Simulation summary

- SiO2/Si0.75Ge0.25(110) strained to Si, Si atom (bonded to 3 Si at 2.33 to 2.35 Å; 0.0 Å from the defect's centre; 0.5 Å into the Si0.75Ge0.25 from the interface) at a Si dangling bond (backed by three Si, a centre of the Pb family) (charge -1; 0.5 Å into the Si0.75Ge0.25 from the interface) in a stack: HSE06 ΔSCF (remark: atoms' shifts narrowly missed their lab check; one small model of the interface; the frozen core made Si's shifts 12% too large in test molecules) ΔBE(Si 2p) vs. the interior average of defect-free Si0.75Ge0.25 -1.72 eV
- SiO2/Si(001) at 1.5% biaxial tensile strain, Si atom (bonded to 3 Si at 2.36 to 2.40 Å; 2.1 Å from the defect's centre; 3.4 Å into the Si from the interface) at a Si vacancy (charge 0; 2.1 Å into the Si from the interface) in a stack: r²SCAN ΔSCF on HSE06 geometries (remark: atoms' shifts narrowly missed their lab check; one small model of the interface; atoms move off their sites; the frozen core made Si's shifts 12% too large in test molecules) Si 2p binding energy minus its mean over interior atoms of the silicon without the defect -0.42 eV
- 4H-CSi [P63mc], C-site S neighboring C-site O (S_C–O_C), 4H polytype, charge 0, on the C site with 4 Si at 1.89 Å and the C site with 4 Si at 1.88 to 1.90 Å, atom: Si with 1 O at 1.67 Å, 2 C at 1.88 to 1.91 Å, 2 Si at 2.32 to 2.62 Å and 1 S at 2.58 Å, 1.7 Å from the defect: r²SCAN ΔSCF (remark: such values missed their lab check; the frozen core may make Si's shifts 10 to 20% too large) Si 2p core-level shift relative to the same site in the perfect crystal -0.35 eV, Si 2p core-level binding energy shift relative to the average over Si sites in the perfect crystal -0.37 eV, initial-state Si 2p binding-energy shift with respect to the corresponding site in the pristine crystal -0.15 eV, final-state contribution to the Si 2p core-level shift relative to the same site in the perfect crystal -0.20 eV
- HfO2/SiO2 on Si0.75Ge0.25(001) strained to Si, Si atom (bonded to 2 Si at 2.31 to 2.35 Å and 1 Ge at 2.40 Å; 2.4 Å from the defect's centre; 1.7 Å into the Si0.75Ge0.25 from the Si0.75Ge0.25/SiO2 interface at the channel's upper face) at a Si vacancy with added 3 H (charge -1; 3.2 Å into the Si0.75Ge0.25 from the Si0.75Ge0.25/SiO2 interface at the channel's upper face) in a stack: r²SCAN ΔSCF on HSE06 geometries (remark: atoms' shifts narrowly missed their lab check; one small model of the interface; the alloy is an ordered stand-in; the frozen core made Si's shifts 12% too large in test molecules) ΔBE(Si 2p) vs. the interior average of defect-free Si0.75Ge0.25 -1.44 eV
- SiO2 on 4H-SiC(11-20), Si atom (bonded to 2 O at 1.64 to 1.68 Å, 1 C at 1.94 Å and 1 Si at 2.52 Å; 1.5 Å from the defect's centre; 0.9 Å into the amorphous SiO2 from the interface) at an O vacancy (charge 0; 2.2 Å into the amorphous SiO2 from the interface) in a stack: HSE06 ΔSCF (remark: atoms' shifts narrowly missed their lab check; one small model of the interface; the frozen core made Si's shifts 12% too large in test molecules) Si 2p core-level shift (CLS) referenced to the same atom in the defect-free cell -0.41 eV
- HfO2 on Si(001) with an interfacial SiO2 layer, Si atom (bonded to 1 O at 1.65 Å and 3 Si at 2.37 to 2.49 Å; 1.3 Å from the defect's centre; 0.4 Å into the Si from the Si/SiO2 interface at the channel's upper face) at an O vacancy (charge 0; 0.1 Å into the amorphous SiO2 from the Si/SiO2 interface at the channel's upper face) in a stack: PBEsol ΔSCF on HSE06 geometries (remark: atoms' shifts narrowly missed their lab check; one small model of the interface; the frozen core made Si's shifts 12% too large in test molecules) Si 2p binding energy minus its mean over interior atoms of the silicon without the defect 1.07 eV, initial-state part of ΔE_B(Si 2p) w.r.t. the mean E_B of interior sites in the Si with the defect absent 0.79 eV, total minus initial-state Si 2p binding energy shift, both relative to the interior average of the defect-free Si 0.28 eV